1. uncovered (111) face of copper, surface Cu atom (bonded to 9 Cu, and to Ge and I of the adsorbate; level with the adsorbate-free surface's top heavy atom) beside reacted GeI4 (split into GeI (on Cu) and 3 × I (on Cu)), adsorption density 1.14 nm⁻²: r2SCAN on r2SCAN+rVV10 geometries (remark: other products may be lower) Bader effective charge of copper in the ground state 0.05 e, Bader charge on core-ionised Cu, counting the hole's positive charge 0.56 e
2. low-density a-InGaZnO4 model with ρ = 5.53 g·cm⁻³, O atom (neighbours In at 2.04 Å (which has 5 O), In at 2.10 Å (5 O), In at 2.11 Å (6 O)), sample 2, generated by quenching, no defect introduced, smeared by 1 eV, energy axis anchored to the peak position measured for ZnO: r2SCAN with half a core hole (remark: not checked against measurements; a learned potential made the glass) σ_peak (O K-edge absorption, 1st of 3 peaks) 1.43 Mb, σ_abs at O K-edge peak 2 of 3 0.70 Mb, photoabsorption cross-section σ at the 3rd of 3 O K-edge peaks 0.77 Mb
3. the gas-phase dissociative ionization e⁻ + RuF3 → RuF2 + F⁺ + 2 e⁻: r2SCAN-D4//ωB97X-D3(BJ) (remark: not checked against measurements) reaction threshold energy from thermochemistry at 0 K 21.01 eV
4. an extra La atom in amorphous Ga2O3, charge +3, Fermi level at mid-gap, mean over cells' lowest sites: HSE06 on r2SCAN geometries (remark: not checked against measurements; a learned potential made the glass) solution energy (atomic La reference) -11.77 eV
5. O diffusion along the (10-12)[1-210] symmetric tilt grain boundary in hcp Ru: RPBE (remark: the same calculation in r2SCAN missed its lab check) ΔE_sub of O relative to the most stable O state there 0.38 eV, ΔE(O_i) relative to the most stable O state there 0.00 eV
6. otherwise H-terminated 4H-SiC(000-1) with bilayer steps, reaction SiH2(g) + CH3* → CH2(SiH3)* (insertion in a surface bond) at a surface Si atom at a step's edge, Si-H at a neighbouring site, 2.62 nm² periodic surface cell: ωB97M-V//r2SCAN+rVV10 with a CCSD(T) cluster correction (remark: not checked against measurements; a structure isn't fully relaxed) energy of adsorption before reaction, with negative values for bound states -0.40 eV, energy of the product relative to the separated reactants -2.44 eV
7. InO⁻ formation by gas-phase elimination of atomic Cl from InOCl⁻: ωB97M-V//ωB97X-D3(BJ) (remark: not checked against measurements) dissociation energy D_0 3.12 eV
8. gas-phase reaction ZrEtCl3 → ZrCl3 + Et: CCSD(T)//PBE0-D3(BJ) (remark: not checked against measurements) ΔH_diss(298 K) of the bond 275.6 kJ/mol
9. wurtzite-structure GaN containing 8.33 at.% calcium and 8.33 at.% zirconium relative to total cations, (0001) film, +2% biaxial strain, one Ga40Ca4Zr4N48 SQS: DFT-PBEsol (remark: not checked against measurements) open-circuit longitudinal sound velocity along the c axis 6.91 km s⁻¹
10. pristine RuAl (110) facet, surface Ru atom (bonded to 6 Al and 4 Ru, and to C and Si of the adsorbate; 0.3 Å above the adsorbate-free surface's top heavy atom) beside reacted SiMe3F (split into C2H6FSi (on Ru) and CH3 (on Ru)), adsorption density 1.00 nm⁻²: r2SCAN ΔSCF on r2SCAN+rVV10 geometries (remark: its lab check passed, but had no case like this; other products may be lower) Ru 3d5/2 binding energy shift relative to the substrate peak 0.49 eV, Ru 3d5/2 CLS in the initial-state approximation, relative to the substrate peak 0.47 eV, Ru 3d5/2 XPS shift due to final-state effects, measured from the substrate's own peak 0.02 eV
11. AlN(10-10), with one NH2 on each top Al and one H on each top N, band of the Mo-N stretch of NH bonded to Al and Mo (mixed with the Al-N stretch of NH bonded to Al and Mo; bend of NH bonded to Al and Mo; one mode per cell) at the reacting site after the step N-H* + MoO2Cl2 → N-MoO2Cl* + HCl, 0.9 nm² cell: rev-vdW-DF2 (remark: not checked against measurements; the product may have lower forms) per-cell infrared absorption intensity for light polarized normal to the surface 48 km/mol
12. gaseous Ge(NHMe)(NEtMe), name: (ethylmethylamido)(methylamido)germanium: ωB97M-V without VV10//ωB97X-D3(BJ) molecular dipole moment 1.27 D
13. β-Si3N4(0001) surface with OH and NH densities of 6.0 and 6.0 nm⁻², respectively, reaction O-H* + Mo(C6H6)2 → O-Mo(C6H6)(C6H6·H)*, 1.50 nm² surface unit cell, gas-phase pressure of 10 Pa: transition-state theory on r2SCAN+rVV10 (remark: this method missed its lab check on sticking probabilities; a lower path may exist; a structure isn't fully relaxed; the product can fall back, so it assumes a further step that takes 1 s; the slab has a lower form) common logarithm of the net per-site reaction rate in s⁻¹ at 150 °C, competition from other reactions ignored -11.9, common logarithm of the net per-site reaction rate in s⁻¹ at 250 °C, competition from other reactions ignored -12.1, common logarithm of the net per-site reaction rate in s⁻¹ at 350 °C, competition from other reactions ignored -12.4, common logarithm of the net per-site reaction rate in s⁻¹ at 450 °C, competition from other reactions ignored -12.5
14. bare W(110), reaction phenol → C6H5O* + H* (by C-H scission), 1.13 nm² cell: r2SCAN+rVV10 (remark: not checked against measurements) adsorbed-product state energy with respect to the isolated reactants -3.26 eV
15. polar orthorhombic (Pca21) ZrO2 with Lu on 18.8% of the cation sites and compensating vacancies on 4.69% of the O sites, zero pressure, one Zr26Lu6O61 SQS: DFT-r2SCAN (remark: the polar phase is strongly distorted) average low-frequency dielectric constant at constant strain 29.1, κ along the long axis a (static, fixed strain) 23.7, b-axis static k value at fixed strain 26.7, clamped static relative permittivity along the polar axis c 36.8
16. hydroxylated monoclinic ZrO2(-111), with 4.5 bridging OH per nm², after adsorbing 0.8 HF per nm², 1.33 nm² cell: rev-vdW-DF2//r2SCAN+rVV10 (remark: a rebuilt layer, which a real surface needn't reach) E_vac(modified) − E_vac(unmodified), each relative to the potential deep in the slab 0.09 eV
17. clean Si(111)-2×2 with adatoms, band of the antisymmetric B-H stretch of BH3 bonded to Si (2 modes per cell) at the reacting site after the step B2H6(g) → BH3* + BH3(g) (at an adatom and the nearest rest atom (bare Si and bare Si)), supercell cross-section 1.5 nm²: DFT-PBEsol (remark: not checked against measurements; the product may have lower forms) per-cell infrared absorption intensity for light polarized normal to the surface 0.0 km/mol
18. Me-amd adsorbed on Sc/Si-terminated ScSi(010) (axes c < a < b), Me-amd: N,N'-dimethylacetamidinate: rev-vdW-DF2 (remark: this method missed its lab check; the program warned about an electronic state) formation energy relative to CH4(g), NH3(g) and H2(g) 2.00 eV
19. Pt on free-standing 1L h-BN with a single-ring hexavacancy, at its adsorption site: r2SCAN+rVV10 Bader charge on the Pt atom -0.21 e, Hirshfeld spin moment of Pt 0.00 μ_B, N↑ − N↓ 0 μ_B, nearest-neighbour Pt–B distance 1.93 Å
20. bare C54-TiSi2(001), reaction [C6H6N]* + Hf(NMe2)4 → NMe2* + [C6H6N]Hf(NMe2)3 (Hf(NMe2)4 = tetrakis(dimethylamido)hafnium) at a full inhibitor layer of aniline (bound by aniline → C6H6N* + H*; 4.5 per nm²), 1.57 nm² cell: optB88-vdW//r2SCAN+rVV10 (remark: not checked against measurements; a surface atom is drawn up, over an unknown barrier; an inhibitor lifts off the surface, over an unknown barrier; from a constrained structure, not a true saddle; the slab has a lower form) transition-state energy relative to the separated reactants 3.74 eV, E_a from the adsorbed state 4.57 eV
21. CH3CHCH2(ads) on Si-terminated WSi2(112), tetragonal phase: rev-vdW-DF2 d_min(C–Si), adsorbate C to surface Si 1.92 Å, longest C-H bond length in the adsorbate 1.11 Å, longest intra-adsorbate C-C bond length 1.54 Å
22. the gas-phase dissociative electron attachment e⁻ + TaCl3(OMe) → TaCl3 + OCH3⁻: PBE0-D3(BJ)//ωB97X-D3(BJ) (remark: not checked against measurements; a ground state's spin is unsure) reaction threshold energy from thermochemistry at 0 K 3.05 eV
23. cubic NaAg2 (space group Fd-3m, #227), r2SCAN-relaxed structure: LAK + Boltzmann transport with a constant relaxation time (remark: the same calculation in r2SCAN missed its lab check on Hall coefficients for a constant mean free path) weak-field ordinary Hall coefficient at 295 K -1.05 ×10⁻¹⁰ m³/C
24. the gas-phase dissociation SeOF3⁺ → SeOF2⁺ + F: ωB97M-V//ωB97X-D3(BJ) (remark: not checked against measurements) dissociation energy D_0 2.33 eV
25. clean (001) surface of GaAs in the c(4×4)β structure, neutral Sb atom on As's site, periodic surface cell, 1.28 nm²: rev-vdW-DF2//r2SCAN+rVV10 (remark: r2SCAN+rVV10 missed its lab check) segregation energy from the eighth atomic layer to the top atomic layer (negative if favourable) -0.75 eV, segregation energy from the eighth atomic layer to the second atomic layer (a fourfold site next to two anions) (negative if favourable) -0.34 eV, segregation energy from the eighth atomic layer to the second atomic layer (a threefold site next to one anion) (negative if favourable) -0.47 eV, segregation energy from the eighth atomic layer to the fourth atomic layer (negative if favourable) -0.16 eV, segregation energy from the eighth atomic layer to the sixth atomic layer (negative if favourable) 0.02 eV
26. Si(001)-(2×1) with all other surface sites capped by H, reaction PH2* + H* → PH* + H2(g) (elimination from an adsorbed fragment; the group's H leaves with the other site's H) at the two atoms of one dimer (Ge-PH2 and Ge-H), periodic surface cell, 2.36 nm²: r2SCAN+rVV10 (remark: not checked against measurements; its electronic state is in doubt; the path's product lies well above the lowest) reaction energy to the separated products 2.08 eV, desorption energy of the volatile product 0.03 eV
27. isolated W adatom on Pt(111): transition-state theory on RPBE with r2SCAN+rVV10's prefactor (remark: the same calculation in r2SCAN+rVV10 missed its lab check on barriers) jump rate per path along the easiest diffusion direction at 25 °C 1.7e+06 s⁻¹, jump rate per path along the easiest diffusion direction at 100 °C 3.3e+07 s⁻¹, jump rate per path along the easiest diffusion direction at 250 °C 9.7e+08 s⁻¹, jump rate per path along the easiest diffusion direction at 400 °C 6.3e+09 s⁻¹
28. In-Ga-Zn oxide (amorphous, 1:3:2 metal atomic ratio), H atom (of a hydroxyl; nearest O at 0.970 and 2.67 Å; its O has Ga at 1.99 Å (which has 5 O), Ga at 2.00 Å (4 O), In at 2.44 Å (6 O)) at interstitial H (charge +1; as a hydroxyl; nearest metals Ga at 2.5 Å, Ga at 2.6 Å, In at 2.9 Å, In at 3.3 Å and Zn at 3.5 Å): DFT-r2SCAN (remark: such values missed their lab check, which had only other elements; a learned potential made the glass) ²H QCC (C_Q) 0.291 MHz, EFG tensor asymmetry 0.03
29. reaction Rh(cod)Cp(g) + 26 HCOOH(g) → Rh(s) + 39 CO(g) + 43/2 H2(g) + 13 H2O(g), cod: 1,5-cyclooctadiene: optB88-vdW//rev-vdW-DF2 (remark: this method missed its lab check, putting depositions too far uphill) electronic energy of reaction 39.16 eV, Gibbs free energy change at 200 °C for gaseous reactants and products each at 1 bar 0.86 eV, Gibbs free energy change at 300 °C for gaseous reactants and products each at 1 bar -5.75 eV, Gibbs free energy change at 400 °C for gaseous reactants and products each at 1 bar -12.37 eV
30. bcc W(110)/C (7 at./nm²)/fcc Cu(111) stack, bottom-to-top order, 14:18 surface-cell match, maximum strain 1.3%, 6° twist between close-packed rows of successive crystals: PBEsol+SOC + Landauer transport (remark: the same calculation in r2SCAN missed its lab check on sharp joins of pure metals; an idealized interface; a lower structure may exist) area-normalized resistance 1.60 fΩ m², R̄ (incident from bottom W) 50.8 %, average electron reflection coefficient, incident from the top Cu 66.9 %, area-normalized Landauer conductance 0.3689 ×10¹⁵ S/m²
31. electron-impact dissociative attachment of SiF2(OH)2 gas forming SiF(OH)2 and F⁻: r2SCAN-D4//ωB97X-D3(BJ) (remark: not checked against measurements) reaction threshold energy from thermochemistry at 0 K 3.57 eV
32. HfO2 (space group Pca21), Mn on Hf's site: DFT-r2SCAN local magnetic moment on the Mn atom in charge state -1, within its PAW sphere 3.77 μ_B, local magnetic moment on the Mn atom in charge state -2, within its PAW sphere 4.54 μ_B